First-principles data

According to HSE06 on r²SCAN geometries, GaAs (space group F-43m) doped with C to 1.4×10²¹ cm⁻³ (6.25% substitution of Ga) (periodic charge-neutral doping, pristine r2SCAN lattice constants, SOC not included) (remark: not checked against measurements; unreliable, as the coarse k-mesh may polarize the carriers falsely; its carriers are neither clearly free nor bound) has a VBM spin splitting (minority − majority) of 0.018 eV.